Simulation summary

MnPt2Al4 in R-3m, neutral Al interstitial, 28-atom cell / DFT (PBEsol) / DOS within ~0.4 eV of EF 0.511 states/eV per atom / spin polarization around the Fermi energy -48.04 % / total spin magnetic moment of the cell 4.403 μB / largest local spin magnetic moment μ_spin 1.619 μB
mcbirneyite (Cu3O8V2), Nb_V, 1 out of 4 / DFT (PBEsol) / DOS within ~0.4 eV of EF 0.281 states/eV per atom / spin polarization around the Fermi energy -34.81 % / total spin magnetic moment of the cell 2.027 μB / largest local spin magnetic moment μ_spin 0.551 μB
MgYRh intermetallic in P31m, Hf_Y, 1 out of 9 / HSE06 hybrid DFT / DOS within ~0.4 eV of EF 0.481 states/eV per atom
Ru5Al6 intermetallic in C2/m, Ru_i^{0}, 33-atom supercell / r2SCAN meta-GGA / DOS within ~0.4 eV of EF 0.690 states/eV per atom
Nb3Te2 in I4/mmm, neutral Nb-on-Te antisite, 25-atom cell / r²SCAN+rVV10 / DOS within ~0.4 eV of EF 0.610 states/eV per atom
AuCu2Sn3 in P-3m1, In substituting for Sn (site 2 of 3), 1 in 18 / SG4 / DOS within ~0.4 eV of EF 0.335 states/eV per atom
Sc2Rh3Sn2 intermetallic in R3m, Si_Sn (11-fold site), 1 out of 8 / HSE06 hybrid DFT / DOS within ~0.4 eV of EF 0.298 states/eV per atom
CN2Nb2Zr in P-3m1, Pb_Zr, 1 out of 4 / mBEEF / DOS within ~0.4 eV of EF 0.339 states/eV per atom
HgMoIr2 intermetallic in P4/mmm / DFT-LDA / DOS within ~0.4 eV of EF 0.566 states/eV per atom
Ag9Cu9Al16In2 intermetallic in Cm, dopant pair: middle / DFT (PBEsol) / DOS within ~0.4 eV of EF 0.307 states/eV per atom / pair interaction energy (negative = attractive) -0.142 eV
AgCuPS4 in I-4, Vac_Ag^{0}, 35-atom supercell / r2SCAN meta-GGA / DOS within ~0.4 eV of EF 0.592 states/eV per atom
Ca3Zn2Cd2 intermetallic in Immm / r²SCAN+D4 / DOS within ~0.4 eV of EF 0.619 states/eV per atom
Pd6Cu2Ge (palladium copper germanide) in P-62m, O_i^{0}, 27-atom supercell / r²SCAN+D3(BJ) / DOS within ~0.4 eV of EF 0.551 states/eV per atom
Ti3Cr2C2N3 in R-3m, neutral Ti vacancy (next to 3 C and 3 N), 40-atom cell / DFT (PBEsol) / DOS within ~0.4 eV of EF 0.501 states/eV per atom / spin polarization around the Fermi energy 14.08 % / total spin magnetic moment of the cell 6.521 μB / largest local spin magnetic moment μ_spin 1.439 μB
Sc4Ir2In intermetallic in R-3m / r²SCAN+SOC / DOS within ~0.4 eV of EF 0.517 states/eV per atom
Rh2In9 intermetallic in P21/c, Pt_Rh, 1 out of 8 / SOGGA / DOS within ~0.4 eV of EF 0.350 states/eV per atom
Ca4GaP (calcium gallium phosphide) in P4/mmm, Ga_P^{0}, 24-atom supercell / DFT (PBEsol) / DOS within ~0.4 eV of EF 0.658 states/eV per atom
RhCu2Al3 intermetallic in P-3m1, Vac_Al^{0} (8-fold site), 36-atom supercell / HSE06 hybrid DFT / DOS within ~0.4 eV of EF 0.207 states/eV per atom
SrMnZrN3 in P21/m / DFT (PBEsol) / DOS within ~0.4 eV of EF 0.399 states/eV per atom / spin polarization around the Fermi energy -10.57 % / Hill-averaged shear modulus GH 64.29 GPa / Hill Young's modulus EH 160.1 GPa / largest local spin magnetic moment μ_spin 1.056 μB / polycrystalline Poisson's ratio ν (Hill average) 0.245
AsCu3Se4 in I-42m, Na_Cu (site 2 of 2), 1 out of 15 / r²SCAN+SOC / DOS within ~0.4 eV of EF 0.346 states/eV per atom
InNb4Se4Te4 in F-43m / r2SCAN meta-GGA / DOS within ~0.4 eV of EF 0.623 states/eV per atom
Ir2NiCu2Al3 in Cmm2, Pt substituting for Ni, 1 in 4 / DFT (PBEsol) / DOS within ~0.4 eV of EF 0.480 states/eV per atom
Sr4Nb3O10 (strontium niobium oxide) in I4/mmm, Vac_Nb^{0} (site 1 of 2), 34-atom supercell / HSE12 / DOS within ~0.4 eV of EF 0.035 states/eV per atom
MnN (manganese nitride) in I4/mmm, P_N, 1 out of 16 / rMS-RPBEl / DOS within ~0.4 eV of EF 0.360 states/eV per atom / spin polarization around the Fermi energy 0.58 % / largest local spin magnetic moment μ_spin 3.372 μB
Y8SnSb3Te4 in R-3m, Lu substituting for Y (next to 2 Sb, 1 Sn and 3 Te), 6.25% Lu / r²SCAN+rVV10 / DOS within ~0.4 eV of EF 0.321 states/eV per atom
Ta3RuSe8 (tantalum ruthenium selenide) in Cm, As_Se (site 2 of 4), 1 out of 16 / rVV10 (remark: doubtful: it relaxed to a cell whose proportions differ from the given one's by over 8%) / DOS within ~0.4 eV of EF 0.472 states/eV per atom
Mg3Ag4Al intermetallic in I4/mmm, Au_Mg (14-fold site), 16.7% Au substitution / r²SCAN+SOC / DOS within ~0.4 eV of EF 0.258 states/eV per atom
CaRh3Ga2 intermetallic in P6/mmm / HISS / DOS within ~0.4 eV of EF 0.349 states/eV per atom
6R-S2Ta, Li_Ta (site 2 of 2), 1 out of 8 / r²SCAN+D3(BJ) / DOS within ~0.4 eV of EF 0.441 states/eV per atom
W3MoCrN5 (tungsten molybdenum chromium nitride) in P3m1, Zr_W (site 2 of 3), 1 out of 12 / HSE06 hybrid DFT (remark: doubtful: the cells may differ in a second way, such as a distortion that only some of them made, so their differences needn't come from the stated change) / DOS within ~0.4 eV of EF 0.409 states/eV per atom
rock-salt NSc, Hf_Sc, 12.5% Hf substitution / DFT-LDA / DOS within ~0.4 eV of EF 0.098 states/eV per atom
MnFe4Ni intermetallic in P-1 / r2SCAN meta-GGA / DOS within ~0.4 eV of EF 1.030 states/eV per atom / spin polarization around the Fermi energy 4.29 % / largest local spin magnetic moment μ_spin 3.033 μB